pyrite-type RuS2
functional: DFT-PBEsol
lowest optical phonon frequency at Γ (imaginary shown as negative): 179.0 1/cm

ordered Si2.5Ge0.5N4 (Pm), +1.5% biaxial strain parallel to (001)
functional: GFN1-xTB (tight binding)
me*: 0.96 m_0

ordered InP0.5As0.5 (R3m)
functional: DFT-HSE06
calculated energy gap: 0.4 eV

zircon-type ZrSiO4, +3% biaxial strain parallel to (100)
functional: PET-OMAD-S+D3(BJ) (machine-learned potential)
E_strained − E_unstrained: 29.14 meV/atom
average in-plane stress (tensile positive): 13.61 GPa

WS2, nanosheet
functional: rev-vdW-DF2
valence band maximum below the vacuum level: 5.9 eV

Bi2OSCl2 (P-4m2)
functional: SevenNet-l3i5 (machine-learned potential)
remark: without LO-TO splitting
highest phonon wavenumber at q = 0 (without LO–TO splitting): 368 1/cm

ordered In0.5Al1.5O3 (R3), -1.5% biaxial strain parallel to (11-20)
functional: HSE06@PBE
calculated minimum vertical band gap: 5.599 eV

Cs2SnGeBr6 (P4/m), (100) in-plane biaxial strain of +2.4%, no out-of-plane cell relaxation
functional: SevenNet-l3i5 (machine-learned potential)
remark: doubtful
E_strained − E_unstrained: 6.059 meV/atom
average in-plane stress (tensile positive): 1.012 GPa

NaKO (F-43m)
functional: r2SCAN+D3(BJ)
remark: doubtful: it includes the strain energy of another functional's geometry
enthalpy of formation: -1.2 eV/atom

HfZrGe2O8 (C2/m)
functional: MACE-MPA-0 (machine-learned potential)
remark: without LO-TO splitting
highest phonon wavenumber at q = 0 (without LO–TO splitting): 751 1/cm

K2MgMnF6 (C2/m)
functional: PET-OMat-S+D3(BJ) (machine-learned potential)
Hill shear modulus: 27.47 GPa
VRH Young's modulus: 70.85 GPa
VRH Poisson's ratio: 0.289
speed of sound (longitudinal, polycrystalline): 5.380 km s⁻¹
aggregate shear-wave velocity VS: 2.928 km s⁻¹
ΘD (elastic): 402.8 K

In2Fe2CSe (P4mm), +1.6% biaxial strain parallel to (001)
functional: DFT-PBEsol
a-axis length: 3.628 Å
crystallographic density Dx: 6.823 g/cm3
average nearest-neighbor distance ⟨dNN⟩: 2.337 Å
minimum distance from In to its nearest neighbors: 2.807 Å
out-of-plane strain ε⊥ for the (001) orientation: -1.890 %

In5GaP6 (P31m)
functional: DFT-r2SCAN
me*: 0.09 m_0

ordered In0.75Ga0.25 (Fm-3m)
functional: DFT-PBEsol
remark: doubtful: the k-mesh, or the interpolation on it, may be too coarse
DOS near EF (about ±0.2 eV): 0.475 states/eV per atom
Fermi velocity averaged over the Fermi surface: 9.238 10⁵ m/s

W2V2S7Se (Pm)
functional: PBE+D3(BJ)
average nearest-neighbor distance at the 6-coordinate W site: 2.434 Å

V4C3N (Pm-3m)
functional: PET-OMat-S (machine-learned potential)
remark: without LO-TO splitting
highest phonon wavenumber at q = 0 (without LO–TO splitting): 657 1/cm

ordered MoS1.5Se0.5 (P3m1), +1.5% biaxial strain parallel to (0001)
functional: LAK
hole eff. mass (directional harmonic avg.): 0.671 m_0

BiInH6 (P4/mmm), P4/mmm ordering, 33% unlike pairs
functional: DFT-PBEsol
average volume per atom: 16 Å3/atom

ordered In0.5Ga0.5Sb (Cm)
functional: MS2
remark: doubtful: it includes the strain energy of another functional's geometry
enthalpy of formation: -0.1 eV/atom

Sr2BiTaO6 (I4/m)
functional: DFT (LDA)
enthalpy of formation: -2.8 eV/atom

Fe2Ni (I4/mmm), -0.8% biaxial strain parallel to (001)
functional: MACE-MPA-0 (machine-learned potential)
average volume per atom: 12 Å3/atom

Sr3LaCoO6 (R-3c)
functional: PBE+U
a-axis length: 9.815 Å
c-axis lattice parameter: 11.65 Å

WTa3Se5Te3 (P3m1)
functional: DFT-PBE
DOS near EF (about ±0.4 eV): 0.579 states/eV per atom

CdAgCu (Imma)
functional: rev-vdW-DF2
calculated energy gap: 0.0 eV